Simulation summary

Calculations on monoclinic Be2Si2As3P in Pm with rSCAN (remark: doubtful: it includes the strain energy of another functional's geometry) yield an excess enthalpy over a mechanical mixture of R3m BeSiP2 and R3m BeSiAs2 of 17.41 meV/atom.